Calculated properties

At the LDA level, Al2AsIn2N3 in Cm (ε_[010] = -2.4%, uniaxial) shows an energy difference ΔE with respect to the unstrained lattice of 3.816 meV atom⁻¹ and a uniaxial stress σ (positive in tension) of -3.285 GPa. At the PBE+D3(BJ) level, Mo2S3Te in P3m1 (+1.5% uniaxial strain along [0001]) shows an energy difference ΔE with respect to the unstrained lattice of 0.650 meV atom⁻¹ and a uniaxial stress σ (positive in tension) of 0.908 GPa. According to PET-MAD-S 1.6 (machine-learned potential), MoN6Ta5 in P-6m2 (+2.4% (0001) biaxial strain) has an energy difference ΔE with respect to the unstrained lattice of 23.67 meV atom⁻¹ and a mean in-plane stress σ∥ (positive = tensile) of 14.40 GPa. According to r2SCAN, MgO4Zn3 in Amm2 (ε_[010] = -0.8%, uniaxial) has an energy difference ΔE with respect to the unstrained lattice of 0.279 meV atom⁻¹ and a uniaxial stress σ (positive in tension) of -0.911 GPa. According to PET-MAD-S 1.6 (machine-learned potential), Al3Ga3N5P in P3m1 (ε_[1-100] = +1%, uniaxial) has an energy difference ΔE with respect to the unstrained lattice of 0.832 meV atom⁻¹ and a uniaxial stress σ (positive in tension) of 2.197 GPa. According to PET-OMat-S (machine-learned potential), Ba3ZrHf2O9 in P4/mmm (+1% biaxial strain in the (001) plane, other dimensions held) has an energy difference ΔE with respect to the unstrained lattice of 3.487 meV atom⁻¹ and a mean in-plane stress σ∥ (positive = tensile) of 3.620 GPa. At the r2SCAN level, GeSn in P3m1 (+2% biaxial (0001) strain at constant perpendicular cell length) shows an energy difference ΔE with respect to the unstrained lattice of 8.047 meV atom⁻¹ and a mean in-plane stress σ∥ (positive = tensile) of 2.287 GPa. According to PET-OMat-S (machine-learned potential), GeIrPtSi in Pm (+1% (010) biaxial strain) has an energy difference ΔE with respect to the unstrained lattice of 2.034 meV atom⁻¹ and a mean in-plane stress σ∥ (positive = tensile) of 2.026 GPa. According to PBEsol, AlAs2CuP2 in C2 (-1% (001) biaxial strain) has an energy difference ΔE with respect to the unstrained lattice of 2.052 meV atom⁻¹ and a mean in-plane stress σ∥ (positive = tensile) of -1.775 GPa. According to PBEsol, glaserite-type K3NaO8Se2 (ε_[1-100] = -1.5%, uniaxial) has an energy difference ΔE with respect to the unstrained lattice of 0.548 meV atom⁻¹ and a uniaxial stress σ (positive in tension) of -0.721 GPa. At the PBEsol level, S2SeZn3 in P3m1 (+1% (0001) biaxial strain) shows an energy difference ΔE with respect to the unstrained lattice of 1.507 meV atom⁻¹ and a mean in-plane stress σ∥ (positive = tensile) of 1.445 GPa. At the PET-MAD-S 1.6 (machine-learned potential) level, Ru4Ge3Si in R3 (+2% biaxial strain in the (11-20) plane, other dimensions held) shows an energy difference ΔE with respect to the unstrained lattice of 12.47 meV atom⁻¹ and a mean in-plane stress σ∥ (positive = tensile) of 6.837 GPa.